DFT results

Cd3 Se2 Te3 Zn2 (space group Imm2, no. 44) | Stillinger-Weber (force field) | bulk modulus K 50 GPa
LaCuGa3 (space group Fmm2) | DFT-PBEsol | bulk modulus K 89 GPa
As2 N1 Ni2 Sr2 (space group C2/m, no. 12) | DFT-PBEsol | bulk modulus K 68 GPa
Ba2 Sn1 Te3 (space group C2/c, no. 15) | DFT-PBEsol | bulk modulus K 32 GPa